crystal  symmetry  system  method  remark  result
trigonal CoPtCu$_{4}$  P$\bar{3}$m1  (10$\bar{1}$0) face, 4.5 Å thick film  HSE12s  -  magnetic moment 0.32 μB per atom
NaLaC2O6  Pmc21  Si_C (site 1 of 2), 1 of 8 replaced  LAK  -  calculated widest gap in the density of states around E$_{F}$ 4.948 eV; calculated occupied-unoccupied gap 4.948 eV
tetragonal Yb$_{2}$FeS$_{4}$  I4$_{1}$/amd  Cu replacing Fe (Cu$_{Fe}$), site fraction 1/4  PBEsol  doubtful: the run may have ended in a false, metastable or unconverged electronic or spin state  ΔE$_{sub}$ 0.61 eV
Ag2Te2Se  C2/m  (100) surface, 3.5 Å film  mBEEF  doubtful: it includes the strain energy of another functional's geometry  γ$_{surf}$ 0.16 J/m²
rhombohedral InAlO$_{3}$  R3  Zn replacing Al (Zn$_{Al}$) (site 2 of 2), site fraction 1/8  PBE0  doubtful: the result may have an error that comes from the set-up or the analysis  calculated occupied-unoccupied gap 0.000 eV
hexagonal Pt$_{2}$BiSb  P$\bar{6}$m2  neutral Bi antisite on the Sb site (Bi$_{Sb}$), 32 atoms per supercell  MS-PBEl  -  near-Fermi-level density of states (DOS, window half-width ≈ 0.4 eV) 0.482 states/eV per atom
tetragonal Ca$_{5}$Se$_{4}$Te  I4/m  (001) face, 9.0 Å thick film  PBEsol+D3  -  calculated lowest direct bandgap 2.256 eV
NbCoCuIn  F-43m  Ga substituting for Co, 1 in 8  HSE06  doubtful: it includes the strain energy of another functional's geometry  ΔE$_{sub}$ 0.83 eV
trigonal CrSe$_{2}$  P$\bar{3}$m1  -  rev-vdW-DF2  -  magnetic moment 0.74 μB per atom
ZrIrP  Pnma  (100) surface, 6.5 Å film  r2SCAN  -  γ$_{surf}$ 2.40 J/m²
monoclinic TeSe$_{2}$  C2/m  sheet, 2 ML  LDA  -  ionisation energy 5.24 eV
orthorhombic YMnSi  Pnma  neutral vacant Mn site (Va$_{Mn}$), 24 atoms per supercell  r2SCAN+rVV10  -  near-Fermi-level density of states (DOS, window half-width ≈ 0.4 eV) 0.560 states/eV per atom; spin polarization ratio near the Fermi energy -9.59 %; total spin magnetic moment of the cell 3.62 μB; largest atomic spin magnetic moment 3.812 μB
monoclinic MgTiTa$_{2}$O$_{8}$  C2  neutral vacant O site (Va$_{O}$) (next to 1 Ta and 1 Ti), 24 atoms per supercell  DD-r2SCANH  -  calculated widest gap in the density of states around E$_{F}$ 2.941 eV; calculated occupied-unoccupied gap 1.771 eV
Fe5B2Ga  I4/mcm  -  MVS  -  magnetic moment 1.54 μB per atom
V8Al4CN3  P-3m1  -  SevenNet-0 (machine-learned potential)  -  ΔE$_{f}$ -0.76 eV per atom
hexagonal Sc$_{6}$RhAs$_{2}$  P$\bar{6}$2m  -  SevenNet-0 (machine-learned potential)  -  lowest ω$_{opt}$(Γ) (< 0 if imaginary) 72.37 cm⁻¹
trigonal YAuIn  P31m  neutral Au antisite on the In site (Au$_{In}$), 27 atoms per supercell  HSE06  -  near-Fermi-level density of states (DOS, window half-width ≈ 0.4 eV) 0.388 states/eV per atom
orthorhombic V$_{5}$Co  Cmmm  -  MEAM (force field)  without LO-TO splitting  highest phonon wavenumber at q = 0 (without LO–TO splitting) 267 cm⁻¹
rhombohedral MgSc$_{4}$ZnO$_{8}$  R3m  -  r2SCAN+D3(BJ)-ATM  -  calculated widest gap in the density of states around E$_{F}$ 4.436 eV; calculated occupied-unoccupied gap 4.436 eV
monoclinic Pb$_{2}$SnS$_{2}$Se  Pm  As replacing S (As$_{S}$) (site 4 of 4), site fraction 1/8  r2SCAN  -  ΔE$_{sub}$ 1.42 eV
rhombohedral Zn$_{2}$Al$_{3}$MnS$_{8}$  R$\bar{3}$m  -  PBEsol  -  mean atomic volume 17.4 Å3/atom
rhombohedral WSi$_{4}$C$_{5}$  R3m  Ga replacing Si (Ga$_{Si}$) (site 4 of 4), site fraction 1/16  PET-MAD-S 1.6 (machine-learned potential)  doubtful: the cells may differ in a second way, such as a distortion that only some of them made, so their differences needn't come from the stated change  ΔE$_{sub}$ 1.85 eV
wurtzite CdTe  -  Ta replacing Cd (Ta$_{Cd}$), site fraction 1/18  r2SCAN  -  a 4.640 angstrom; unit-cell parameter c 7.584 angstrom; mean dopant-site bond length (CN = 4) 2.749 angstrom; volume change per atom 0.192 %
CaRuSn  -  (100) film, about 9 Å thick (on the ordered crystal's own axes), with Cd for the outermost Ca  PBEsol  doubtful: the cells may differ in a second way, such as a distortion that only some of them made, so their differences needn't come from the stated change  average nearest-neighbor distance ⟨d$_{NN}$⟩ 2.675 angstrom; out-of-plane distance between the outermost atoms 6.581 angstrom
hexagonal Ti$_{4}$InSnC$_{2}$  P$\bar{6}$m2  (11$\bar{2}$0) face, 7.8 Å thick film  LDA  -  near-Fermi-level density of states (DOS, window half-width ≈ 0.2 eV) 0.684 states/eV per atom
rhombohedral CdHg$_{3}$S$_{2}$Te$_{2}$  R3m  As replacing S (As$_{S}$) (site 2 of 2), x_As = 25%  HSE06  -  calculated occupied-unoccupied gap 0.000 eV
monoclinic In$_{3}$Ga$_{4}$P$_{3}$As$_{4}$  Cm  Se replacing P (Se$_{P}$) (site 2 of 3), site fraction 1/9  HSE06  doubtful  ΔE$_{sub}$ 0.46 eV
Ba8Rh3Ag  R-3m  neutral Ag-on-Rh antisite, 24-atom cell  HSE06  -  near-Fermi-level density of states (DOS, window half-width ≈ 0.4 eV) 0.538 states/eV per atom
TiSn2S2TeSe3  Cm  -  rev-vdW-DF2  doubtful  E$_{mix}$ (ref. TiSn$_{2}$S$_{2}$Se$_{4}$ and TiSn$_{2}$S$_{2}$Te$_{4}$, both C2/m) -4.084 meV/atom
cubic Ta$_{3}$Al$_{2}$C  P4$_{1}$32  (001) face, 7.0 Å thick film  r2SCAN+SOC  -  γ$_{surf}$ 2.99 J/m²
tetragonal ZrWO$_{4}$  I4$_{1}$/amd  (110) face, 7.0 Å thick film  PBEsol  -  work function φ 3.26 eV
tetragonal Ti$_{3}$Au$_{4}$Al  I4/mmm  -  HSE06  doubtful: it includes the strain energy of another functional's geometry  ΔE$_{f}$ -0.43 eV per atom